Computed values

tetragonal AlGaAs2 (112) [zincblende (110)] on top of cubic HfPdSn (110) / r²SCAN+rVV10 with HSE06 band edges / valence band offset of AlGaAs2 with respect to HfPdSn -0.52 eV / conduction band offset of AlGaAs2 with respect to HfPdSn 0.65 eV
I41/a BaMoO4(001) on Pm-3m SrMnO3(100) / r²SCAN+rVV10 with HSE06 band edges / valence band offset of BaMoO4 with respect to SrMnO3 -1.03 eV / conduction band offset of BaMoO4 with respect to SrMnO3 2.54 eV
orthorhombic Pb3O4 (100) on top of tetragonal BaTiO3 (110) / r²SCAN+rVV10 with HSE06 band edges / valence band offset of Pb3O4 with respect to BaTiO3 0.56 eV / conduction band offset of Pb3O4 with respect to BaTiO3 -0.98 eV
R-3m KErS2(10-14) on F-43m AlP(110) / r²SCAN+rVV10 with HSE06 band edges (remark: 4f levels left out) / valence band offset of KErS2 with respect to AlP -0.40 eV / conduction band offset of KErS2 with respect to AlP 0.53 eV